Calculated properties

DFT (r2SCAN) predicts that rhombohedral Ti5C2N3 in R-3m (cell parameters taken from Zr5C2N3) has an average nearest-neighbor distance ⟨dNN⟩ of 2.293 Å and an average of the 6 shortest interatomic distances from the Ti site of 2.321 Å.
DFT-PBE gives monoclinic HfTiCo3GeSi3 in Pm (+4.5% [010]/[001] shear strain) an average nearest-neighbor distance ⟨dNN⟩ of 2.386 Å, a minimum distance from Hf to its nearest neighbors of 2.632 Å and a distance from Hf to its farthest first-shell neighbor of 3.187 Å.
DFT-PBE predicts that tetragonal TiMoN in I41md (+1.6% (001) biaxial strain, out-of-plane dimension fixed) has an average nearest-neighbor distance ⟨dNN⟩ of 2.046 Å, a minimum distance from Ti to its nearest neighbors of 2.036 Å and a distance from Ti to its farthest first-shell neighbor of 2.149 Å.
DFT-PBEsol predicts that a freestanding sheet of In2Te3 (cell parameters taken from Sb2Te3) has an average nearest-neighbor distance ⟨dNN⟩ of 2.792 Å, a thickness t measured between outermost atomic centres of 5.646 Å and a mean radius of the first coordination shell around the indium site of 3.024 Å.
DFT-PBEsol predicts that monoclinic LaYNb2O8 in C2 (+6.75% [100]/[010] shear strain) has an average nearest-neighbor distance ⟨dNN⟩ of 1.958 Å, a minimum distance from O to its nearest neighbors of 1.844 Å and a distance from O to its farthest first-shell neighbor of 1.933 Å.
DFT-PBEsol gives CaSnZr2O6 in P4/mmm (on the lattice of PbSnZr2O6) an average nearest-neighbor distance ⟨dNN⟩ of 2.228 Å and an average of the 12 shortest interatomic distances from the Ca site of 2.884 Å.
PBE+D3(BJ) predicts that trigonal SnGa4Te7 in P-3m1 (cell parameters taken from GeGa4Te7) has an average nearest-neighbor distance ⟨dNN⟩ of 2.825 Å and an average of the 6 shortest interatomic distances from the Sn site of 3.024 Å.
DFT (r2SCAN) gives trigonal NbWAl10 in P312 (+3% (0001) biaxial strain, out-of-plane dimension fixed) an average nearest-neighbor distance ⟨dNN⟩ of 2.777 Å, a minimum distance from W to its nearest neighbors of 2.760 Å and a distance from W to its farthest first-shell neighbor of 2.918 Å.
PBE+D3(BJ) gives In3GaSe2S2 in P3m1 (+3% biaxial strain in the (0001) plane, other dimensions held) an average nearest-neighbor distance ⟨dNN⟩ of 2.585 Å, a minimum distance from S to its nearest neighbors of 2.479 Å and a distance from S to its farthest first-shell neighbor of 2.565 Å.
DFT-PBEsol gives Li2IrIn in F-43m an average nearest-neighbor distance ⟨dNN⟩ of 2.701 Å, a lattice parameter a of 6.239 Å and an average of the 8 shortest interatomic distances from the In site of 2.701 Å.
DFT (r2SCAN) predicts that trigonal Hf2Zr3TaN6 in P3m1 (-4.5% (0001) biaxial strain, out-of-plane dimension fixed) has an average nearest-neighbor distance ⟨dNN⟩ of 2.186 Å, a minimum distance from N to its nearest neighbors of 2.164 Å and a distance from N to its farthest first-shell neighbor of 2.257 Å.
DFT-PBE predicts that BeZnSeTe in P3m1 (+1.5% biaxial strain in the (0001) plane, other dimensions held) has an average nearest-neighbor distance ⟨dNN⟩ of 2.378 Å, a minimum distance from Be to its nearest neighbors of 2.253 Å and a distance from Be to its farthest first-shell neighbor of 2.498 Å.
DFT-PBE predicts that monoclinic Co3Pd2Ni3 in Pm (+2% (001) biaxial strain, out-of-plane dimension fixed) has an average nearest-neighbor distance ⟨dNN⟩ of 2.521 Å, a minimum distance from Ni to its nearest neighbors of 2.470 Å and a distance from Ni to its farthest first-shell neighbor of 2.753 Å.
DFT-PBEsol predicts that rhombohedral Mg3Zn2O5 in R-3m (+3.38% [1-100]/[11-20] shear strain) has an average nearest-neighbor distance ⟨dNN⟩ of 2.094 Å, a minimum distance from Mg to its nearest neighbors of 2.083 Å and a distance from Mg to its farthest first-shell neighbor of 2.139 Å.
DFT-PBEsol predicts that monoclinic In3GaN4 in Pm (+3% [001]/[010] shear strain) has an average nearest-neighbor distance ⟨dNN⟩ of 2.048 Å, a minimum distance from N to its nearest neighbors of 1.946 Å and a distance from N to its farthest first-shell neighbor of 2.200 Å.
DFT-PBEsol gives Sn2TeS in P4/mmm (on the lattice of Pb2TeS) an average nearest-neighbor distance ⟨dNN⟩ of 3.104 Å and an average of the 6 shortest interatomic distances from the Sn site of 3.105 Å.